First-principles data

According to r2SCAN, VFe2Al5 intermetallic (No. 139) has a largest spin moment within a sphere of 2.40 μB.